First-principles data

* gallium antimonide (GaSb), (110)-oriented film, t ≈ 9 Å, outermost Sb atoms replaced with P: PBE electron affinity 4.6 eV
* chromium silicon telluride (CrSiTe3), 2D form: PBEsol electron affinity 4.6 eV